At the r2SCAN level, the Ni-Pt-Cu compound NiPtCu [Imm2, #44] shows a g(EF) of 0.73 per eV per atom.

At the r2SCAN level, the chromium titanium telluride CrTi₃Te₆ [R-3, #148] shows a g(EF) of 0.57 per eV per atom.

At the r2SCAN level, the Mg-Ir-Au compound Mg₄IrAu₃ [P4/mmm, #123] shows a g(EF) of 0.25 per eV per atom.

At the r2SCAN level, the tantalum germanide Ta₅Ge [Cmmm, #65] shows a g(EF) of 0.58 per eV per atom.

According to r2SCAN, the scandium hafnium tin nitride Sc₂Hf₄Sn₃N₃ [C2/c, #15] has a g(EF) of 0.35 per eV per atom.

At the r2SCAN level, the calcium manganese germanide CaMnGe₂ [P2₁/m, #11] shows a g(EF) of 0.40 per eV per atom.

At the r2SCAN level, the Ti-Be compound TiBe₃ [R-3m, #166] shows a g(EF) of 0.32 per eV per atom.

According to r2SCAN, the Y-Pd-In-Al compound Y₃Pd₃InAl₂ [Amm2, #38] has a g(EF) of 0.66 per eV per atom.

According to r2SCAN, Sc2Rh3Pt3 [Pmmm] has a g(EF) of 0.72 per eV per atom.

At the r2SCAN+rVV10 level, Y4CTe3 [Cmmm] shows a g(EF) of 0.32 per eV per atom.

According to r2SCAN, the Ta-Fe-Pd compound TaFePd₆ [P4/mmm, #123] has a g(EF) of 0.35 per eV per atom.

At the r2SCAN level, the Sr-Mg-In compound Sr₅Mg₄In [P4/mmm, #123] shows a g(EF) of 0.82 per eV per atom.